formula, space group, system, theory, calculated band gap [eV]
CrZnO2, Cmmm, -, HSE, 1.78
Bi2O5, C2/c, keeping the Sb2O5 lattice, HSE, 0.69
ordered VTiS2.5Se1.5, Pm, keeping the V2Sn2S5Se3 lattice, HSE06+D3(BJ), 0.00
BiAuCs2, Cmcm, "under biaxial strain of +3% in the (001) plane, other dimensions fixed", TASK, 2.02
Y2SiCrO8, I-4, -, RS-DDH, 2.47
MnFePtPd, Imm2, on the lattice of MnFePtNi, MS-PBEl, 0.00
antiperovskite Co3FeN, -, -1.2% axial strain in the [110] direction, HSE, 0.00
HfSnPtSe6, R3, at 2 GPa, HSE12, 1.38